First-principles data

Calculations on the reaction Si-CH3 + HBr → Si-Br + CH4 of one molecule with one Si-CH3 bond in hydrogenated amorphous silicon-carbon alloy (a-SiC:H) with 42 at.% H (model composition Si40C44H60) (bond length 1.87 Å, one bond selected for a low transition-state energy, attacked Si (CN: 1 H, 3 C), leaving C (CN: 3 H, 1 Si) at 107°, 112° and 114° to the Si–C bond) with transition-state theory on r2SCAN+rVV10 (remark: not checked against measurements; the glass is a bond-switching model; may be several orders of magnitude too high; a higher saddle may lie on the way; no tunnelling or back reaction) yield a log10 of the reaction rate constant k in s⁻¹ at 25 °C, starting from the molecular precursor state beside the bond of 1.5 and a log10(r/s⁻¹) for the per-bond rate r at 25 °C and an equilibrium gas pressure of 1 bar of -7.7.

With r2SCAN meta-GGA, we obtain for the 12 O atoms (those within 4 Å of the defect) at an O vacancy (charge +2; the missing O was bonded to 3 In and 1 Ga; nearest metals In at 2.4 Å, In at 2.5 Å, Ga at 2.7 Å, In at 2.7 Å and Ga at 3.2 Å) in amorphous InGaO_x (In/Ga = 1/1) (remark: not checked against measurements; a learned potential made the glass; the structure isn't a minimum in HSE06; without the cell's charged background, about 0.2 eV higher per unit of positive charge) a mean O 1s ΔBE (initial state, same atoms, defective minus defect-free) of 0.20 eV.

Calculations on Nb substituting for Si at the Si-core Lomer edge dislocation in silicon carbide [F-43m] (Burgers vector 1/2⟨110⟩, line along ⟨110⟩, glide plane (001), core structure: 5/7 ring, one defect per 12.3 Å of line) with HSE06 on r2SCAN geometries (remark: the same calculation in r2SCAN missed its lab check in Si; the crystal between the cell's cores is strongly sheared) yield a defect–dislocation binding energy at EF = EV + 0.34 eV, positive for attraction of 1.47 eV and a defect–dislocation binding energy at EF = EV + 2.18 eV, positive for attraction of 1.93 eV.

Calculations on a 3-layer stack of α-In2Se3-type Ga2Se3 (fourfold side down) in AbBcA BaAcB AbBcA stacking (stacking listed bottom to top, anions in uppercase) with optB86b-vdW (remark: not checked against measurements; rough, as the gap is nearly or fully closed; sensitive to the choice of valence shells) yield an interplanar spacing across the van der Waals gap between layers 1 and 2 from the bottom of 3.161 Å and an interplanar spacing across the van der Waals gap between layers 2 and 3 from the bottom of 3.163 Å.